Calculated properties

Task: estimate the TASK result for In2Al3P4Sb (R3m).
Answer: electron effective mass 0.36 m_e

Q: What does r2SCAN+D3(BJ) give for a sheet of TiP2O6F2 (P-3m1, no. 164) (1L)?
A: The electron effective mass is 1.04 m_e.

Task: estimate the EV93 result for MgZn2Hg2Se2Te3 (P1).
Answer: electron effective mass 0.10 m_e

Q: What does r²SCAN give for Zn5S2SeTe2 (Cm, no. 8)?
A: The electron effective mass is 0.14 m_e.

Q: What does PBEsol give for Li3TaO4 (trilithium tantalate) (I-43m, no. 217)?
A: The electron effective mass is 1.27 m_e.

Q: What does TASK give for Na5HCl4 (I4/mmm, no. 139) (remark: doubtful)?
A: The electron effective mass is 0.48 m_e.

Q: What does GFN1-xTB (tight binding) give for B4PN3 (Imm2, no. 44)?
A: The electron effective mass is 0.83 m_e.

Task: estimate the WC result for CdKRbO2 (I4mm, no. 107).
Answer: electron effective mass 0.63 m_e

Q: What does r²SCAN give for PbCu2O2 (I41/amd)?
A: The electron effective mass is 0.36 m_e.

Q: What does r2SCAN+D3(BJ) give for a sheet of Zr3S2Se4 (C2/m, no. 12) (1L) (remark: doubtful)?
A: The electron effective mass is 0.47 m_e.

Q: What does LDA give for Sn2CdPbSeS3 (Cm, no. 8)?
A: The electron effective mass is 0.22 m_e.

Q: What does r²SCAN give for In5P3S3 (Pmm2, no. 25)?
A: The electron effective mass is 0.15 m_e.

Task: estimate the optB88-vdW result for Zn2Ca3BaN2Sb2 (Pm, no. 6) (remark: doubtful: the gap is so narrow that the bands may be inverted).
Answer: electron effective mass 0.82 m_e

Task: estimate the rev-vdW-DF2 result for Sn7MgO8 (Amm2, no. 38).
Answer: electron effective mass 0.46 m_e

Task: estimate the r²SCAN result for In2Sr3As4 (C2/m, no. 12).
Answer: electron effective mass 0.35 m_e

Q: What does r²SCAN give for BiInBa (P3m1, no. 156) (remark: doubtful)?
A: The electron effective mass is 0.18 m_e.

Q: What does optPBE-vdW give for CuPbF4 (C2/m, no. 12)?
A: The electron effective mass is 2.01 m_e.

Q: What does MS-PBEl give for Cd2Pb3S5 (C2/m, no. 12)?
A: The electron effective mass is 0.31 m_e.

Q: What does TASK give for NaAsS2 (C2/c, no. 15) (remark: doubtful)?
A: The electron effective mass is 0.64 m_e.

Task: estimate the LDA result for ordered HfS1.5Se0.5 (P21/m, no. 11) (remark: doubtful).
Answer: electron effective mass 0.51 m_e

Q: What does PBEsol give for Sr6SiGeN6 (R3, no. 146) (remark: doubtful: the gap is so narrow that the bands may be inverted)?
A: The electron effective mass is 1.31 m_e.

Q: What does BEEF-vdW give for W2S3Te (C2/m)?
A: The electron effective mass is 0.58 m_e.

Task: estimate the PBEsol result for ordered Zn0.5Cd0.5N6 (P1, no. 1).
Answer: electron effective mass 1.15 m_e

Q: What does HISS+SOC give for LuLiS2 (I41/amd, no. 141)?
A: The electron effective mass is 0.35 m_e.

Task: estimate the HSE06+D3(BJ) result for a sheet of HgCa2Br6 (C2/m, no. 12) (3 layers thick).
Answer: electron effective mass 0.48 m_e

Task: estimate the r²SCAN result for KClF2 (R-3m, no. 166).
Answer: electron effective mass 1.35 m_e

Q: What does PBEsol give for InAu4Sb3O8 (R-3m, no. 166)?
A: The electron effective mass is 0.44 m_e.

Task: estimate the r2SCAN+D4 result for ordered As2Te0.5S2.5 (Cm, no. 8) (remark: doubtful).
Answer: electron effective mass 0.32 m_e

Task: estimate the r2SCAN+rVV10 result for a sheet of ZrSnS4 (C2/m) (1 layer).
Answer: electron effective mass 0.87 m_e

Q: What does TASK give for MgTe (magnesium telluride) (Cmc21, no. 36) (remark: doubtful)?
A: The electron effective mass is 0.39 m_e.

Q: What does PBEsol give for Cd2PdK2Cl8 (C2/m, no. 12) (remark: doubtful)?
A: The electron effective mass is 2.55 m_e.

Q: What does PBEsol give for Ag2CuTaTe4 (P-42m)?
A: The electron effective mass is 0.94 m_e.